When tetragonal Rh$_{3}$Si (rhodium silicide) in I4/mcm, no. 140 is calculated with HSE, the average DOS within approximately ±0.2 eV of the Fermi level is 0.612 states/eV per atom. When a (110)-oriented surface of tetragonal intermetallic Nb$_{5}$Ru$_{3}$ in P4/mmm, no. 123 (film 4.5 angstroms in thickness) is calculated with PET-OMAD-S (machine-learned potential), the surface energy γ is 2.15 J/m2. When orthorhombic intermetallic Hf$_{6}$Ti$_{6}$AlIn$_{3}$ in Fmm2, no. 42 is calculated with MS-PBEl, the average DOS within approximately ±0.4 eV of the Fermi level is 0.951 states/eV per atom. We ran mBEEF on a neutral S vacancy (site 4 of 7) in CdZn7S7Se in P3m1 (48-atom cell, from the pure elements) (remark: doubtful: it includes the strain energy of another functional's geometry) and found that its formation energy is 4.23 eV.